| Crystal | System | Theory | Remark | Potential energy referenced to the undisturbed surface and a distant projectile [eV] |
|---|---|---|---|---|
| bare (110) face of W | one impact of a neutral 25 eV Cl atom, incident along the normal, on a line that passes 0.87 Å from W at the top and 0.84 Å from W 2.1 Å below the top, slab at 0 K, at the moment of the greatest force on the projectile | r2SCAN+rVV10 on r2SCAN geometries | not checked against measurements; one trajectory, not a mean | 13.16 |
| bare (111) face of Pt | one impact of a neutral 6.8 eV Xe atom, incident angle 30° (0° = normal), undeflected path 1.34 Å from one Pt and 1.09 Å from a second, both in the topmost layer, sample at 0 K, frame with the highest force on the projectile | r2SCAN+rVV10 on r2SCAN geometries | not checked against measurements; one trajectory, not a mean | 2.83 |
| fluorinated monoclinic HfO2(-111) surface with 18.3 F atoms per nm² | one impact of a neutral 5 eV Cl atom, incident along the normal, on a line that passes 1.14 Å from F 1.0 Å above the top and 1.30 Å from Hf 0.5 Å below the top, slab at 0 K, at the moment of the greatest force on the projectile | RPBE on r2SCAN geometries | not checked against measurements; one trajectory, not a mean | 1.89 |
| bromine-terminated silicon (100) in the 2×1 reconstruction (one Br at each end of every dimer) | one impact of a neutral 35 eV Ar atom, incident along the normal, aimed at a point 0.1 Å from the middle of the widest gap between the top atoms, on a line that passes 1.90 Å from Si 1.2 Å below the top and 0.15 Å from Si 2.5 Å below the top, slab at 0 K, at the moment of the greatest force on the projectile | RPBE on r2SCAN geometries | not checked against measurements; one trajectory, not a mean | 18.64 |
| bare (111) face of Cu | one impact of a neutral 25 eV O atom, normal incidence, aimed 0.1 Å from the topmost Cu atom, impact parameters 0.10 Å to top-layer Cu and 1.36 Å to Cu lying 2.1 Å below the top, slab temperature 0 K, at maximum force on the projectile | PBEsol on r2SCAN geometries | not checked against measurements; one trajectory, not a mean | 18.81 |
| graphite(0001) | one impact of a neutral 5 eV Ar atom, incident at 60° from the normal, on a line that passes 1.42 Å from C at the top and 1.17 Å from C at the top, slab at 0 K, at the moment of the greatest force on the projectile | PBEsol on r2SCAN geometries | not checked against measurements; one trajectory, not a mean | 0.94 |
| bare (110) face of Mo | one impact of a neutral 5 eV H atom, incident along the normal, on a line that passes 0.87 Å from Mo at the top and 0.84 Å from Mo 2.1 Å below the top, slab at 0 K, at the moment of the greatest force on the projectile | r²SCAN | not checked against measurements; one trajectory, not a mean; leaves out the loss to the electrons, which may be larger | 1.12 |
| rearranged NH2/NH-functionalized a-Si3N4 surface | one impact of a neutral 25 eV Ar atom, incident along the normal, on a line that passes 1.12 Å from N 4.2 Å below the top and 0.41 Å from Si 5.2 Å below the top, slab at 0 K, at the moment of the greatest force on the projectile | r2SCAN+rVV10 on r2SCAN geometries | not checked against measurements; one trajectory, not a mean; a learned potential made the glass | 8.14 |